Sb2SeTe2, sheet, +1% biaxial strain in its plane / DFT-PBE / calculated band-gap energy: 0.69 eV
PtNiGe2 (Pmn21), +3% uniaxial strain along [001] / PET-OMat-S (machine-learned potential) / volume: 15.7 Å^3/atom
SiC (silicon carbide) (P3m1, #156), (0001) in-plane biaxial strain of +0.75% / DFT-PBE / E(ε) − E(0): 2.058 meV per atom / mean biaxial stress (tension positive): 4.211 GPa
Al8Se5S3 (Pm) / PBE+D3(BJ) / density ρ: 3.126 g/cc / average nearest-neighbor distance: 2.375 Å / lattice parameter along the a axis: 6.335 Å / cell length b: 3.661 Å / c: 16.19 Å / lattice angle β of the conventional cell: 90.34 °
AuCdSn<sub>8</sub> (C222, #21) / DFT-PBE (remark: doubtful: it includes the strain energy of another functional's geometry) / formation energy: 0.02 eV per atom
ScLuSi<sub>2</sub>O<sub>7</sub> (C2, #5) / SevenNet-0 (machine-learned potential) (remark: without LO-TO splitting) / ω<sub>max</sub>(Γ): 1070 1/cm
V<sub>3</sub>Cu<sub>3</sub>AlO<sub>8</sub> (C2/m, #12) / PBE+U / formation energy: -1.66 eV per atom
AuO<sub>2</sub> (gold dioxide) (Cmcm, #63) / rVV10 / volume: 13.7 Å^3/atom
CaZnO<sub>2</sub> (P-6m2, #187) / DFT-PBE / compression modulus: 101 GPa
TiPdSi<sub>2</sub> (Pmc2<sub>1</sub>, #26), (001) in-plane biaxial strain of -1.5% / DFT-PBEsol / longest Si bond length in the first coordination shell: 2.856 Å / relative change in the (001) interplanar spacing: 2.131 %
ScFeGe (P-62m, #189) / DFT-r2SCAN (remark: doubtful) / volume: 16.5 Å^3/atom
Mg<sub>2</sub>ZnCl<sub>6</sub> (C2/m, #12), (001) in-plane biaxial strain of +1% / MACE-MPA-0+D3(BJ) (machine-learned potential) / volume: 21.9 Å^3/atom